First-principles data

According to rev-vdW-DF2, the reaction TiCpCl2* → TiCpCl* + Cl* on Si-terminated TiSi(210) (axes b < c < a) (remark: this method puts whole depositions too far uphill) has a reaction energy with each species adsorbed separately of 0.29 eV.
According to hybrid DFT (HSE06), a V_N–H complex near the Al₂O₃/GaN(0001) interface (1.5 Å deep in GaN, interface 1, Ga-face (0001) GaN/Al₂O₃) (remark: one site in one model; the defect moves or rebonds away from this site; includes a wider rearrangement of the stack; the passivant doesn't stay bonded at the defect; its depth differs with its charge; not checked against measurements) has a binding energy with respect to atomic H (positive = exothermic binding), q = +3 → +3 of 0.80 eV, a binding energy with respect to atomic H (positive = exothermic binding), q = +2 → +2 of 2.90 eV, a binding energy (BE) relative to gas-phase atomic H (E_F − E_VBM = 0 in GaN, positive means bound) of 3.35 eV and a hydrogen binding energy referenced to the isolated atom (Fermi energy at the center of the GaN bandgap, positive if favorable) of 2.00 eV.
At the hybrid DFT (HSE06) level, Al-site Pt (Pt_Al) in wurtzite aluminum nitride (charge +2, spin 1/2, about Cs symmetry, nucleus: Pt with 4 N at 1.97 to 2.03 Å, part of the defect and with the most spin) shows a spin density integrated over the atom's Voronoi cell of 0.405 electrons, a local s-channel spin population (PAW-sphere projection) of -0.002 electrons, an atomic p spin population ρ_p (PAW sphere) of 0.023 electrons and an atomic d spin population ρ_d (PAW sphere) of 0.327 electrons.
At the hybrid DFT (HSE06) level, interstitial O near the interface of SiO2 on the polar faces of Al0.25Ga0.75N (0.3 Å into the amorphous SiO2 from interface 2, the N face, (000-1), of Al0.25Ga0.75N against SiO2, bonded to 1 Ga + 1 O + 1 Si at charge +2, bonded to 1 Ga + 1 Si at charge -2) (remark: one site in one model; a metastable level; the defect moves or rebonds away from this site; its depth differs with its charge; this method missed its lab check) shows a defect transition level (0/-1) above E_V of Al₀.₂₅Ga₀.₇₅N of 3.16 eV, an E_C − E_t (0/-1, Al₀.₂₅Ga₀.₇₅N) of 0.56 eV, a 0/-1 trap level above the valence band edge of amorphous SiO₂ of 4.01 eV and a CTL (0/-1) depth below the a-SiO₂ CBM of 3.46 eV.
According to HSE06 on r2SCAN geometries, an O atom (bonded to 3 In and 1 Ga; 3.68 Å from the defect) at interstitial H (charge +1; as a hydroxyl; nearest metals Ga at 2.4 Å, In at 2.6 Å, In at 2.7 Å, In at 3.0 Å and Ga at 3.1 Å) in amorphous In-Ga-O with In:Ga = 1:2 (remark: such values missed their lab check; a learned potential made the glass) has a C_Q(¹⁷O) of 2.32 MHz.
At the DD-RSH-CAM level, interstitial W in ScAl7N8 [Cm] (an ordered alloy) (remark: a lower state may be missing; spin-orbit coupling matters here, and is left out; less sure for a partly filled d or f shell; a charge may not be stable; this method missed its lab check) shows a trap level E_t − E_v (3-/2-) of 6.00 eV and a trap depth E_c − E_t (3-/2-) of 0.01 eV.
At the hybrid DFT (HSE06) level, W on Ga's site with added H near the interface of amorphous HfO2 on amorphous InGaZnO4 (1.4 Å into the amorphous InGaZnO4 from interface 1) (remark: one site in one model; includes a wider rearrangement of the stack; an unsure charge correction; not checked against measurements) shows an E_b(H) at E_F = E_V of a-InGaZnO₄ (vs. free H atom, E_b > 0 means bound) of 5.61 eV, a binding energy E_b referenced to an isolated H atom, positive for a bound state, for the Fermi level at the middle of the amorphous InGaZnO₄ band gap of 4.30 eV and an energy released on binding a free H atom, with the Fermi level at the conduction-band minimum of amorphous InGaZnO₄ of 2.99 eV.
At the r2SCAN on HSE06 geometries level, In-site Al next to In-site Al (Al_In–Al_In) in bixbyite indium oxide [#206] (charge +1, spin 1/2, on the In site with 6 O at a mean 2.18 Å and the In site with 6 O at a mean 2.19 Å, about C1 symmetry, nucleus: Al with 5 O at 1.84 to 1.95 Å, part of the defect, 2.85 Å from the atom with the most spin) (remark: the isotropic part lacks core polarization) shows an a_iso(²⁷Al) of -2.73 MHz and a ²⁷Al dipolar hyperfine coupling b (A_∥ = a_iso + 2b) of 0.45 MHz.
According to DFT (r2SCAN), an O atom (bonded to 2 Ga and 1 Zn; 3.86 Å from the defect) at interstitial H (charge -1; as H on metal; nearest metals Zn at 1.7 Å, Zn at 1.8 Å, Ga at 3.1 Å, Zn at 3.1 Å and Ga at 3.2 Å) in amorphous phase of In-Ga-Zn-O with 3:2:1 cation stoichiometry (remark: not checked against measurements; a learned potential made the glass; usually not the lowest form at this charge; without the cell's charged background, about 0.2 eV higher per unit of positive charge; with the core hole its sign may differ) has an initial-state O 1s binding energy relative to the average for oxygen in the defect-free film of -0.59 eV and an O 1s binding energy shift in the initial-state approximation, relative to the same atom without the defect of -0.06 eV.
At the HSE06 + transition-state theory with r2SCAN prefactors level, interstitial O₂ in a-InGaZnO with In:Ga:Zn = 1:4:1 (void-adjacent site average) (remark: a learned potential made the glass; not checked against measurements; it may sooner change its charge at most sites; a lower hop is often missed; one hop doesn't show how mobile it is) shows a common logarithm of the O₂ jump rate over the lowest barrier, per second, 100 °C, charge state 0 of -18.4, a common logarithm of the O₂ jump rate over the lowest barrier, per second, 250 °C, charge state 0 of -9.6 and a common logarithm of the O₂ jump rate over the lowest barrier, per second, 400 °C, charge state 0 of -4.8.
At the DFT (r2SCAN) level, an O atom (bonded to 1 In, 1 Ga and 2 Zn; 2.78 Å from the defect) at interstitial H (charge -1; as H on metal; nearest metals In at 1.8 Å, In at 2.3 Å, Ga at 2.4 Å, Ga at 2.7 Å and Ga at 3.1 Å) in amorphous phase of In-Ga-Zn-O with 1:3:2 cation stoichiometry (remark: not checked against measurements; a learned potential made the glass; usually not the lowest form at this charge; includes a lasting rearrangement of the glass; without the cell's charged background, about 0.2 eV higher per unit of positive charge; with the core hole its sign may differ) shows an initial-state O 1s binding energy relative to the average for oxygen in the defect-free film of 0.25 eV and an O 1s binding energy shift in the initial-state approximation, relative to the same atom without the defect of 0.01 eV.
According to DFT (r2SCAN), Mg on the Al site at the Σ3 (111)[11̄0] symmetric tilt grain boundary of CsCl-type RuAl (areal solute density 3.24 atoms/nm²) has a nearest-neighbor Mg-Ru distance (shortest) of 2.70 Å, a nearest-neighbor Mg-Al distance (shortest) of 3.12 Å, a Bader charge on the magnesium solute of 1.59 e and an additional expansion perpendicular to the boundary plane vs. the clean boundary of 0.05 Å.
At the PBEsol on r2SCAN geometries level, the recoil ejection of H from the surface of HCl/Ge(100) at a coverage of 1.6 HCl per nm² (starting from the clean p(2×2) buckled-dimer surface) (hydrogen at a depth of 0.51 Å from the slab's highest atom, attached through 1 H–Ge bond, recoiling perpendicularly outward, 0 K, 1.28 nm² cell) (remark: the same calculation in r2SCAN missed its lab check on differences between elements' cohesive energies) shows a frozen-geometry removal energy E_rem of neutral H of 3.12 eV.
According to rev-vdW-DF2, the reaction Rh(CH2CHCHCH2)(Cp)* → Rh(cyclo[CCHCHCHCH])(CH2CHCHCH2)* + H* on Rh(111) precovered with 7.6 CO per nm² (A = 1.57 nm²) (remark: this method missed its lab check on clean surfaces' barriers; the barrier may be too low, as DFT didn't follow the whole path) has an apparent activation barrier, referenced to the gas-phase reactant of -1.76 eV and a transition-state destabilization relative to the clean surface, both energies referenced to the gas (positive = less stable) of 0.54 eV.
According to HSE06 on r2SCAN+rVV10 geometries, zinc blende ZnO doped with Ti on 4.17% of cation sites, charge-compensated by cation vacancies on 4.17% of cation sites (zero external stress, random alloy modelled by one Zn₄₄Ti₂O₄₈ SQS) (remark: not checked against measurements) has an energy relative to the wurtzite phase of 24.8 meV per formula unit.
According to r2SCAN+rVV10, the etch step CH3F(g) → CH3 (on 1 O) + F (on 3 La), with the surface's La-O formed (CH3F breaking its C-F bond) on unpassivated hexagonal La₂O₃(0001) (in-plane cell area of 1.20 nm²) (remark: not checked against measurements) has a ΔE‡ relative to the adsorbed reactants of 1.95 eV, an E_TS (relative to separated reactants) of 1.52 eV and a reverse activation energy of 3.13 eV.